Calculated properties

Within r2SCAN, the 121Sb Mössbauer spectrum of Pd6Sb2Se in P-62m, #189 is found to have a chemical isomer shift of antimony with respect to InSb of 0.73 mm/s, a nuclear quadrupole coupling constant of antimony of -7.07 mm/s, an electric field gradient Vzz at Sb of 16.1 ×10²¹ V/m² and an asymmetry parameter of the electric field gradient at Sb of 0.00.
Within r2SCAN, the 121Sb Mössbauer spectrum of BaCo4O12Sb2 in I4/m, #87 is found to have a chemical isomer shift of antimony with respect to InSb of 6.90 mm/s, a nuclear quadrupole coupling constant of antimony of 2.32 mm/s, an electric field gradient Vzz at Sb of -5.29 ×10²¹ V/m² and an asymmetry parameter of the electric field gradient at Sb of 0.95.
The 121Sb Mössbauer spectrum of CrTiSbO6 in P42nm was studied in r2SCAN, where its chemical isomer shift of antimony with respect to InSb equals 8.06 mm/s, its nuclear quadrupole coupling constant of antimony equals 2.26 mm/s, its electric field gradient Vzz at Sb equals -5.15 ×10²¹ V/m² and its asymmetry parameter of the electric field gradient at Sb equals 0.35.
Within r2SCAN, the 121Sb Mössbauer spectrum of zirconium antimonide Zr2Sb in C2/m, #12 is found to have a chemical isomer shift of antimony with respect to InSb of 2.40 mm/s, a nuclear quadrupole coupling constant of antimony of 1.09 mm/s, an electric field gradient Vzz at Sb of -2.49 ×10²¹ V/m² and an asymmetry parameter of the electric field gradient at Sb of 0.05.